DFT results

An O atom (bonded to 1 Ga and 2 Zn at 1.84 to 2.01 Å) in amorphous InGaZnO4 of low density (5.24 g/cm³) (defect-free, quenched sample 2) was studied in HSE06 on r2SCAN geometries (remark: such values missed their lab check; a learned potential made the glass), where its ¹⁷O quadrupole coupling C_Q (eQV_zz/h) equals 4.01 MHz.